Calculated properties

When CrFe₅Cu₂ (#139) is calculated with PBEsol+SOC (remark: doubtful), the magnetic moment per atom is 0.80 μ_B/atom.

We ran DFT (PBEsol) on Ba₂Co₃Sb₂O₂ (#139) (remark: doubtful) and found that its magnetic moment per atom is 0.20 μ_B/atom.

When Fe2CrCSn (P4/mmm) is calculated with DFT (LDA), the magnetic moment per atom is 0.78 μ_B/atom.

When FePt₂Ni (#123) (+1.5% biaxial strain in the (001) plane) is calculated with LDA (VWN), the magnetic moment per atom is 1.16 μ_B/atom.